DFT results

compound; space group; case; functional; remark; result; measured
amorphous HfO2 surface with an OH density of 6.7 nm⁻²; -; reaction O-H* + Ti(NMe2)4 → O-Ti(NMe2)3* + HNMe2 (Ti(NMe2)4 = tetrakis(dimethylamido)titanium), 1.19 nm² supercell; rev-vdW-DF2//r2SCAN+rVV10; "not checked against measurements; one patch of a glass that a learned potential made; other bonds change too"; "reaction energy from the separated reactants to the adsorbed products -2.19 eV; energy of the separated products relative to the separated reactants -1.48 eV; energy required to desorb the gaseous product 0.71 eV"; -
polar orthorhombic (Pca21) ZrO2 with Ca on 3.12% of the cation sites and compensating vacancies on 1.56% of the O sites; -; (001) film at 0% biaxial strain, one quasi-random Zr31CaO63 cell, uniform polarization reversal through the tetragonal structure; r2SCAN+rVV10; -; "mean anion displacement relative to the cations 0.531 Å; path-averaged dynamical charge of the anion -1.98 e"; -
the gas-phase reaction Cu(dmap)2 + NH3 → Cu(NH2)(dmap) + Hdmap; -; dmap: 1-dimethylamino-2-propoxo; transition-state theory on r2SCAN-D4//PBE0-D3(BJ); "not checked against measurements; the saddle lies below the separated products; the barrier from the reactants' complex may be much higher"; "log10 of the effective first-order rate constant in s⁻¹ for 100 Pa of coreactant at 200 °C -2.6; log10 of the effective first-order rate constant in s⁻¹ for 100 Pa of coreactant at 300 °C -1.8; log10 of the effective first-order rate constant in s⁻¹ for 100 Pa of coreactant at 400 °C -1.2"; -
[Al(NMe2)3]2 adsorbed on α-cristobalite SiO2(101) with 4.9 single silanols per nm²; -; molecular adsorption, coverage 0.61 nm⁻²; rev-vdW-DF2//r2SCAN+rVV10; the same calculation in r2SCAN+rVV10 missed its lab check; adsorbate binding energy Eb (more negative = stronger binding) -1.24 eV; -
the reaction CH3CH2OH* + Cl* → CH3CH2O* + HCl* on Ni(111); -; -; r2SCAN+rVV10//rev-vdW-DF2; the same calculation in rev-vdW-DF2 missed its lab check; barrier height from the separately adsorbed reactants 1.40 eV; -
single Pd atom on freestanding pristine monolayer 1H-MoSe2; -; -; r2SCAN+rVV10; not checked against measurements; through-plane migration barrier across the sheet from the landing site 3.34 eV; -
polar o-HfO2 (Pca2_1) with a cation sublattice that is 6.25% W and 3.12% vacant, the vacancies compensating the W; -; zero stress, one Hf29W2O64 special quasirandom structure (SQS); hybrid DFT (HSE06); not checked against measurements; mean high-frequency relative permittivity 4.48; -
Ir; Fm-3m, #225; one carbon atom captured by a single vacancy; r2SCAN+rVV10 on rescaled r2SCAN geometries; not checked against measurements; "common logarithm of the vacancy content per matrix atom that puts half of the C in C–vacancy complexes at 100 °C -16.5; common logarithm of the vacancy content per matrix atom that puts half of the C in C–vacancy complexes at 400 °C -9.5; common logarithm of the vacancy content per matrix atom that puts half of the C in C–vacancy complexes at 800 °C -6.2"; -
reaction Rh(acac)3* + H* → Rh(acac)2* + Hacac* on Al/Rh-terminated RhAl(110); -; Hacac: acetylacetone (enol), acac: acetylacetonate; harmonic transition-state theory on r2SCAN+rVV10//rev-vdW-DF2; "the same calculation in rev-vdW-DF2 missed its lab check on barriers; a lower path, on which other bonds change too, may exist; only an estimate, as no saddle converged"; "log10(kf/s⁻¹) at 200 °C, per site at unit coverages 3.6; log10(kf/s⁻¹) at 300 °C, per site at unit coverages 5.3; log10(kf/s⁻¹) at 400 °C, per site at unit coverages 6.6; lg(k_rev/s⁻¹) at 300 °C, site-normalised, unit coverages -9.5"; -
the gas-phase dissociative ionization e⁻ + SnF4(C2H4) → SnF3(C2H4) + F⁺ + 2 e⁻; -; -; B2GP-PLYP-D3(BJ)//ωB97X-D3(BJ); not checked against measurements; Eth (thermochemical, 0 K) 21.86 eV; -
α-GaN; -; Fe–vacancy complex (Fe_{Ga}–V_{N}), charge +1, spin 5/2, about Cs symmetry, nucleus: Ga with 4 N at 1.94 to 1.96 Å, 3.19 Å from the atom with the most spin, mean of 2 alike; hybrid DFT (HSE06); the isotropic part lacks core polarization; "smallest-magnitude principal value of the ⁶⁹Ga hyperfine tensor 6.09 MHz; intermediate-magnitude principal value of the ⁶⁹Ga hyperfine tensor 6.74 MHz; largest-magnitude principal value of the ⁶⁹Ga hyperfine tensor 10.1 MHz"; -
dipolar dissociation (DD) channel e⁻ + ReO2(OH) → O⁻ + [ReO(OH)]⁺ + e⁻ (gas phase); -; -; PBE0-D3(BJ)//ωB97X-D3(BJ); not checked against measurements; Eth (thermochemical, 0 K) 13.76 eV; -
amorphous oxide of In and Ga in the atomic ratio 2:1; -; "In atom (bonded to 6 O; 3.06 Å from the defect) at interstitial H (charge -1; as H on metal; nearest metals In at 1.9 Å, Ga at 2.4 Å, In at 2.6 Å, Ga at 2.9 Å and In at 3.0 Å)"; LAK on r2SCAN geometries; "such values missed their lab check, which had only other elements; a learned potential made the glass; usually not the lowest form at this charge"; C_Q(¹¹⁵In) -349 MHz; -
Si(111), with one H on each top Si atom; -; etch step I2(g) → I (on its neighbour I) + I (on the site's own Ge), with the surface's Ge-I parted, which frees I2 (the first reaction of I2 near the Ge-Si back bond of (*Si)GeI3), 1.15 nm² cell; r2SCAN+rVV10; "this method missed its lab check on barriers; another bond may react more easily"; "intrinsic activation energy (relative to the adsorbed reactant) 1.04 eV; transition-state energy relative to the separated reactants 0.47 eV; energy barrier for the back reaction 1.02 eV; overall activation energy, taken as the largest climb from any state to a later one 1.04 eV"; -
the aqueous conversion of [Cu(HPO4)(H2O)4] (square pyramidal, doublet, ligand bound by 1 phosphoryl O, protonated at phosphoryl O) to [Cu(HPO4)(H2O)4] (octahedral, doublet, ligand bound by 2 phosphoryl O, protonated at phosphoryl O); -; ligand, in any protonation state: phosphate; ωB97M-V/SMD//B3LYP-D4 with no outer waters; not checked against measurements; standard Gibbs free energy change at 25 °C 1.8 kJ mol⁻¹; -
WSi2; I4/mmm, #139; -; r2SCAN+rVV10 on rescaled r2SCAN geometries; -; formation energy from the elements -0.3 eV per atom; formation enthalpy = -22.2 kcal/mol (298 K, listed as formation energy)